Calculated properties

crystal & symmetry & system & method & remark & E$_{surf}$ [J/m^2] \\
\hline
YNbN$_2$ (yttrium niobium nitride) & Pnma & (100) facet, 5.6 Å thick film & DFT (r2SCAN) & - & 2.46 \\
YRuSb$_2$ (yttrium ruthenium antimonide) & P4/nmm & (101) facet, 11.8 Å thick film & hybrid DFT (HSE06) & doubtful: it includes the strain energy of another functional's geometry & 1.03 \\
Nb4W5Mo & P4/mmm & (101) surface, 12.5 Å film & DFT (r2SCAN) & - & 3.59 \\
Fe-Co-Pt-Ni compound Fe$_3$CoPtNi & P4mm & (110) facet, 7.5 Å thick film & PET-OMat-S (machine-learned potential) & - & 2.22 \\
ordered Cd$_{0.8}$Zn$_{0.2}$Se & R3m & (11$\bar{2}$0) facet, 4.2 Å thick film & DFT (r2SCAN) & - & 0.30 \\
beta-LiSn & I4$_1$/amd & (001) facet, 10.7 Å thick film & hybrid DFT (HSE06) & doubtful: it includes the strain energy of another functional's geometry & 0.69 \\
Ba$_3$GeO & Pnma & (100) facet, 11.3 Å thick film & SOGGA & doubtful: it includes the strain energy of another functional's geometry & 0.48 \\
Ti$_3$Sb (titanium antimonide) & I4/mcm & (101) facet, 9.3 Å thick film & DFT (r2SCAN) & - & 1.55 \\
purple plague (AuAl2) & Fm-3m & (311) surface, 12.7 Å film & r²SCAN+SOC & - & 1.70 \\
Sc$_3$In$_2$Te$_6$ (scandium indium telluride) & C2/m & (110) facet, 5.9 Å thick film & SevenNet-l3i5 (machine-learned potential) & - & 0.33 \\
Ti-Co-In compound Ti$_2$CoIn & C2/m & (110) facet, 9.0 Å thick film & DFT (PBEsol) & - & 1.82 \\
CoNiGe$_2$ (cobalt nickel germanide) & Pmn2$_1$ & (010) facet, 5.3 Å thick film & DFT (r2SCAN) & - & 2.29 \\
Y-Ti-Ir-Al compound YTiIr$_2$Al & I$\bar{4}$m2 & (100) facet, 8.0 Å thick film & DFT (r2SCAN) & - & 1.74 \\
Ca5Mg4Al & P4/mmm & (101) surface, 7.6 Å film & DFT (r2SCAN) & - & 0.76 \\
Cd3O2S & Cc & (010) surface, 17.0 Å film & AM05 & doubtful: it includes the strain energy of another functional's geometry & 0.56 \\
Ir-Al compound IrAl$_3$ & P4$_2$/mnm & (100) facet, 13.1 Å thick film & hybrid DFT (HSE06) & doubtful: it includes the strain energy of another functional's geometry & 2.09 \\
Ni-Cu-Al compound NiCuAl$_3$ & R3m & (11$\bar{2}$0) facet, 4.2 Å thick film & hybrid DFT (HSE06) & doubtful: it includes the strain energy of another functional's geometry & 1.46 \\
Mn-Co compound Mn$_5$Co & P$\bar{6}$2m & (10$\bar{1}$0) facet, 7.4 Å thick film & MEAM (force field) & - & 1.63 \\
Bi$_2$InSbTe$_6$ & Imm2 & (010) facet, 9.5 Å thick film & MACE-MPA-0 (machine-learned potential) & doubtful: the cells may differ in a second way, such as a distortion that only some of them made, so their differences needn't come from the stated change & 0.16 \\
Ca-Ag-Ga compound CaAgGa$_4$ & C2/m & (110) facet, 10.2 Å thick film & hybrid DFT (HSE06) & doubtful: it includes the strain energy of another functional's geometry & 0.67 \\
ordered Cs$_{0.5}$Na$_{2.5}$Bi & P3m1 & (11$\bar{2}$0) facet, 13.6 Å thick film & DFT (PBEsol) & - & 0.32 \\
Cu$_2$HgGeSe$_2$Te$_2$ & Fmm2 & (110) facet, 11.9 Å thick film & hybrid DFT (HSE06) & doubtful: it includes the strain energy of another functional's geometry & 0.45 \\
TaPdZn2 & P4/mmm & (110) surface, 4.1 Å film & hybrid DFT (HSE06) & doubtful: it includes the strain energy of another functional's geometry & 1.62 \\
V-W compound V$_4$W$_3$ & I4/mmm & (101) facet, 9.1 Å thick film & r²SCAN+SOC & doubtful: it includes the strain energy of another functional's geometry & 3.44 \\